DFT results

CoNiCu4 (Cm) | DFT-LDA | net magnetic moment 0.27 μB per atom
Zr3PdCu2Al3 (P-62m), Au substituting for Cu, 1 in 12 | HSE | substitution energy -0.77 eV
TaV5C6 (C2/m) | GGA-PBEsol | bulk modulus 325 GPa
KAuC2 (P4/mmm), (110) surface plane, film 14.9 angstroms in thickness | HSE | theoretical band gap 2.81 eV
Ta4Nb4CN3 (P3m1), neutral N vacancy (site 2 of 3), 48-atom cell | BEEF-vdW | density of states within about 0.4 eV of the Fermi level 0.498 states/eV per atom
Br2ICl (C2/m) | PBEsol+D3(BJ) | hole mass (harmonic mean over directions) 1.293 m_e
MnCo2Ga8 (Cmmm), (110) surface plane, film 19.2 angstroms in thickness | r²SCAN (remark: doubtful: it includes the strain energy of another functional's geometry) | surface energy 1.26 J/m²
Y3CuAl3Ge2 (P-62m), (10-10) surface plane, film 12.0 angstroms in thickness | DFT-LDA | theoretical band gap 0.00 eV
2H-BaNiO3 (P63/mmc), Cu substituting for Ni, 1 in 6 | PBEsol+SOC | net spin moment of the cell 1.001 μB | largest spin moment on one atom 0.370 μB | largest orbital moment on one atom, in size 0.021 μB
Ti5Ge (Cmmm) | OFR2 | theoretical band gap 0.00 eV
Hf2Ta3Ge4 (P21/c), Sb substituting for Ge (next to 1 Ge, 4 Hf and 4 Ta), 1 in 16 | HSE | density of states within about 0.4 eV of the Fermi level 0.323 states/eV per atom
RbCdSbBr3Cl3 (P1) | rSCAN (remark: doubtful: it includes the strain energy of another functional's geometry) | energy of mixing from RbCdSbCl6 and RbCdSbBr6 in the P312 structure -0.795 meV/atom
RuRh3 (I4/mmm) | GGA-PBEsol | density of states within about 0.4 eV of the Fermi level 1.185 states/eV per atom
H2MnOCl2 (Pnma) | SCAN | largest spin moment on one atom 4.550 μB
scheelite-type ZrSiO4 | DD-RSH-CAM | theoretical widest gap near the Fermi level 7.567 eV | theoretical gap between filled and empty levels 7.567 eV [expt.: ZrSiO4 (amorphous): band gap 6.0 eV]
stishovite (SiO2), neutral O_i center, supercell size: 24 atoms, chemical potential limit: O-rich | r2SCAN+D3(BJ) (remark: doubtful: it includes the strain energy of another functional's geometry) | formation energy 5.74 eV
CoSn4 (P4/nbm), (100) surface, 12.4 Å film | WC (remark: doubtful) | density of states within about 0.2 eV of the Fermi level 0.534 states/eV per atom
MgIn2HfO6 (R3) | HSE | theoretical widest gap near the Fermi level 4.184 eV | theoretical gap between filled and empty levels 4.184 eV
Na2MnSnSe4 (P-4), neutral Na vacancy (site 1 of 2), 32-atom cell, from the pure elements | PET-OMat-S (machine-learned potential) | formation energy 2.11 eV
SrPdP (Amm2) | r²SCAN | density of states within about 0.4 eV of the Fermi level 0.471 states/eV per atom | shear modulus (Hill average) 37.21 GPa | Young's modulus (Hill average) 96.74 GPa | Poisson's ratio (Hill average) 0.300 | longitudinal speed of sound in a polycrystal 4.800 km/s | transverse speed of sound in a polycrystal 2.566 km/s
RbInP (C2/m), (010) surface plane, film 4.2 angstroms in thickness | optB88-vdW (remark: doubtful: it includes the strain energy of another functional's geometry) | surface energy 0.54 J/m²
NbTa4Mo4 (Imm2) | r²SCAN | volume 16.8 Å³ per atom
IrGeP (Pmn21), (110) surface, 10.1 Å film | optB86b-vdW | work function 4.99 eV
Nb2Mo3 (P4/mmm), (110) surface plane, film 9.0 angstroms in thickness | GGA-PBEsol | surface energy 2.87 J/m²
ordered Ga0.25Al0.75Sb (Pmm2), neutral V_Al center (site 1 of 2), cell size N_atoms = 32 | GGA-PBEsol (remark: doubtful: the moment doesn't fit the electron count, so bands are partly filled on this k-mesh) | theoretical widest gap near the Fermi level 0.446 eV | theoretical gap between filled and empty levels 0.000 eV
ordered In0.5Ga0.25Al0.25P (Pc), neutral In_Al center, pure-element reservoirs, 32-atom supercell | MACE-MPA-0 (machine-learned potential) | formation energy 0.70 eV
RhGaSe3 (P21/m), atomically thin sheet, 3-layer-thick film | r2SCAN+D3(BJ) | ionization potential 5.72 eV
Zr2CoNiBi2 (P-4m2) | DFT-LDA | theoretical band gap 0.00 eV
LiPoO2Br (P21/m), (010) surface plane, film 6.1 angstroms in thickness | HSEsol | theoretical smallest direct gap 3.832 eV
TiMnRh2 (P4/mmm), (110) surface, 4.3 Å film | r²SCAN | largest spin moment on one atom 4.063 μB
SnSbTe3 (P21/m) | BEEF-vdW | density of states within about 0.4 eV of the Fermi level 0.496 states/eV per atom
WRh8, slab model of the (110) surface, around 11 Å thick, {100} surface in the parent cubic setting, substitutional Pt on the outermost Rh sites | r²SCAN | density of states within about 0.2 eV of the Fermi level 0.861 states/eV per atom